(101) surface of α-cristobalite SiO$_2$ with 4.9 Q³ silanols per nm², reaction Ta-O-H* + ZnEt2 → Ta-O-ZnEt* + C2H6 (next cycle's ligand exchange; following O-H* + TaCl5 → O-TaCl4* + HCl and then O-TaCl4* + H2O → O-TaCl3(OH)* + HCl and then O-TaCl3(OH)* + H2O → O-TaCl2(OH)2* + HCl and then O-TaCl2(OH)2* + H2O → O-TaCl(OH)3* + HCl and then O-TaCl(OH)3* + H2O → O-Ta(OH)4* + HCl; the grafted Ta is bonded to one O and one OH of the surface), 1.63 nm² cell by transition-state theory on HSE06-D3(BJ)//r2SCAN+rVV10 (remark: r2SCAN+rVV10 missed its lab check on barriers) → log10 of the rate of crossing the barrier in s⁻¹ (from the gas at 1 Torr, per free site, 300 °C) 4.2, log10 of the rate of crossing the barrier in s⁻¹ (from the gas at 1 Torr, per free site, 400 °C) 3.6, log10 of the rate constant of crossing the barrier in s⁻¹ (from the adsorbed state, 100 °C) 9.6, log10 of the rate constant of crossing the barrier in s⁻¹ (from the adsorbed state, 200 °C) 10.1, log10 of the rate constant of crossing the barrier in s⁻¹ (from the adsorbed state, 300 °C) 10.5, log10 of the rate constant of crossing the barrier in s⁻¹ (from the adsorbed state, 400 °C) 10.7